Simulation summary

PBEsol on HSE06 geometries predicts that a defect pair of carbon substituting for boron and a missing nitrogen atom (C_B–v_N) in h-BN (at the measured lattice, charge -1, spin 1/2, about C1 symmetry, nucleus: B with 2 N at 1.44 to 1.54 Å and 1 C at 1.71 Å, 1.71 Å from the atom with the most spin) (remark: this charge is never the stable one) has an isotropic ¹¹B hyperfine coupling constant of -17.9 MHz, an A_dip(¹¹B) (A∥ = A_iso + 2A_dip) of 2.13 MHz, an e²qQ/h for ¹¹B of 3.10 MHz and a net unpaired spin inside the atomic Voronoi polyhedron of 0.045 electrons.